| Formula | System | Functional | Remark | Distance from the film's outermost cations to the electrode's first plane [Å] | Buckling of the electrode's first plane [Å] | Bader charge of the nearer half of the electrode [e/nm²] | Mean Bader charge of the film's outermost N [e] | Greatest height of the film's N beyond its outermost cations [Å] |
|---|---|---|---|---|---|---|---|---|
| a shorted capacitor of wurtzite AlN (0001) between VO2-ended SrVO3(001) electrodes | 8 cation planes thick, cubic perovskite SrVO3 strained to fit the film, abrupt single-domain model, at the interface that the polarization points toward | r2SCAN+rVV10 | not checked against measurements; an electrode reconstructed | 2.07 | 1.37 | -5.76 | -2.39 | -0.46 |
| short-circuited TiC(111)/wz-GaN(0001)/TiC(111) heterostructure with each electrode terminated by its Ti plane | 8 cation planes thick, rock-salt TiC strained to fit the film, abrupt single-domain model, at the interface that the polarization points away from | r2SCAN+rVV10 | not checked against measurements | 2.66 | 0.00 | 5.57 | -1.66 | 0.64 |